amorphous 26.7Y2O3–51.9ZrO2–21.5La2O3 (mol%) was studied in r²SCAN+rVV10 (remark: a learned potential made the glass), where its k_min(300 K) in the Cahill-Pohl model equals 0.87 W/mK, its Cahill-Pohl lower limit to the thermal conductivity at high T equals 0.97 W/mK, its longitudinal acoustic velocity equals 5.05 km s⁻¹ and its vT equals 2.66 km s⁻¹. a-C95H5 (density 3.254 g/cm³) was studied in r²SCAN+rVV10 (remark: a learned potential made the glass; the glass is under strong stress), where its k_min(300 K) in the Cahill-Pohl model equals 1.8 W/mK, its Cahill-Pohl lower limit to the thermal conductivity at high T equals 6.4 W/mK, its longitudinal acoustic velocity equals 16.3 km s⁻¹ and its vT equals 10.4 km s⁻¹. a-Sb45Ge19S36 was studied in r²SCAN+rVV10 (remark: a learned potential made the glass; its conductivities tend to be high), where its k_min(300 K) in the Cahill-Pohl model equals 0.34 W/mK, its Cahill-Pohl lower limit to the thermal conductivity at high T equals 0.34 W/mK, its longitudinal acoustic velocity equals 2.72 km s⁻¹ and its vT equals 1.50 km s⁻¹. a-As30Ge11Te43S16 was studied in r²SCAN+rVV10 (remark: a learned potential made the glass; its conductivities tend to be high), where its k_min(300 K) in the Cahill-Pohl model equals 0.26 W/mK, its Cahill-Pohl lower limit to the thermal conductivity at high T equals 0.27 W/mK, its longitudinal acoustic velocity equals 2.29 km s⁻¹ and its vT equals 1.23 km s⁻¹. a-Ge36Sb26Se38 was studied in r²SCAN+rVV10 (remark: a learned potential made the glass; its conductivities tend to be high), where its k_min(300 K) in the Cahill-Pohl model equals 0.34 W/mK, its Cahill-Pohl lower limit to the thermal conductivity at high T equals 0.35 W/mK, its longitudinal acoustic velocity equals 2.76 km s⁻¹ and its vT equals 1.51 km s⁻¹. amorphous As24Sb7S69 was studied in r²SCAN+rVV10 (remark: a learned potential made the glass; its conductivities tend to be high), where its k_min(300 K) in the Cahill-Pohl model equals 0.33 W/mK, its Cahill-Pohl lower limit to the thermal conductivity at high T equals 0.33 W/mK, its longitudinal acoustic velocity equals 2.60 km s⁻¹ and its vT equals 1.38 km s⁻¹. Within r²SCAN+rVV10, amorphous Hf57Ta29Zr14 oxide (remark: a learned potential made the glass) is found to have a k_min(300 K) in the Cahill-Pohl model of 0.87 W/mK, a Cahill-Pohl lower limit to the thermal conductivity at high T of 0.96 W/mK, a longitudinal acoustic velocity of 4.60 km s⁻¹ and a vT of 2.44 km s⁻¹. Within r²SCAN+rVV10, amorphous Bi39Ta33Hf28 oxide (remark: a learned potential made the glass) is found to have a k_min(300 K) in the Cahill-Pohl model of 0.68 W/mK, a Cahill-Pohl lower limit to the thermal conductivity at high T of 0.72 W/mK, a longitudinal acoustic velocity of 3.70 km s⁻¹ and a vT of 1.97 km s⁻¹.